According to vdW-DF3-opt2, Bi₂OSF₂ (space group Pmc2₁, No. 26) (remark: doubtful) has a mean electron effective mass of 0.67 m_e.

At the MS1 level, CaMg₃Nb₂N₆ (space group P1, No. 1) shows a mean electron effective mass of 0.74 m_e.